Calculated properties

r²SCAN+rVV10, averaged at 300 K gives cubic barium bismuth bromide (Ba₃BiBr₃) (#221) an average effective mass of holes of 0.37 m_e.
r²SCAN+rVV10, averaged at 300 K predicts that rhombohedral rubidium gold antimonide (Rb₃Au₃Sb₂) (#166) has an average effective mass of holes of 0.55 m_e.
r²SCAN, averaged at 300 K gives trigonal CdScAsSe (#156) an average effective mass of holes of 0.37 m_e.
r²SCAN+D4, averaged at 300 K predicts that monoclinic HgBiO₂Br (#11) has an average effective mass of holes of 1.97 m_e.
r²SCAN, averaged at 300 K gives ZrSeS (P3m1) an average effective mass of holes of 0.41 m_e.
r²SCAN, averaged at 300 K gives BaCa2H6 (P-62m) an average effective mass of holes of 2.06 m_e.
r²SCAN+D4, averaged at 300 K predicts that ThTe2I2 (C2/m) has an average effective mass of holes of 1.67 m_e.
a calculation of effective masses (r²SCAN on HSE06's structure, without spin-orbit coupling) gives monoclinic GaBa₂GeN (#11) an average effective mass of holes of 0.25 m_e, an electron effective mass for density of states calculations of 0.96 m_e, a lightest principal electron mass of 0.30 m_e, an electron effective mass in the heaviest direction of 1.04 m_e, an interband spacing to the next-higher band at the electron band edge of 0.13 eV and a DOS effective mass md* for holes of 1.08 m_e.
r²SCAN, averaged at 300 K gives O3-type NaCrS2 (R-3m) an average effective mass of holes of 4.41 m_e.
r²SCAN, averaged at 300 K predicts that cubic BTO has an average effective mass of holes of 1.96 m_e.
r²SCAN, averaged at 300 K gives Cd2ZnSi2O7 (P-421m) an average effective mass of holes of 7.25 m_e.
r²SCAN, averaged at 300 K gives rhombohedral cesium thallium chloride (Cs₃TlCl₄) (#160) an average effective mass of holes of 0.924 m_e.
a calculation of effective masses (r²SCAN on HSE06's structure, without spin-orbit coupling) gives tetragonal GaLi₂BO₄ (#82) an average effective mass of holes of 3.36 m_e, an electron effective mass for density of states calculations of 0.55 m_e, a lightest principal electron mass of 0.50 m_e, an electron effective mass in the heaviest direction of 0.60 m_e, an interband spacing to the next-higher band at the electron band edge of 1.90 eV and a DOS effective mass md* for holes of 8.86 m_e.
a calculation of effective masses (r²SCAN on HSE06's structure, without spin-orbit coupling) gives orthorhombic Mg₂GeO₄ (magnesium orthogermanate) (#74) an average effective mass of holes of 4.09 m_e, an electron effective mass for density of states calculations of 0.34 m_e, a lightest principal electron mass of 0.32 m_e, an electron effective mass in the heaviest direction of 0.37 m_e, an interband spacing to the next-higher band at the electron band edge of 1.66 eV and a DOS effective mass md* for holes of 7.41 m_e.
r²SCAN, averaged at 300 K gives trigonal barium manganese antimonide (BaMn₂Sb₂) (#164) an average effective mass of holes of 0.44 m_e.
r²SCAN, averaged at 300 K gives hexagonal cesium tantalum sulfide (CsTaS₃) (#186) an average effective mass of holes of 1.41 m_e.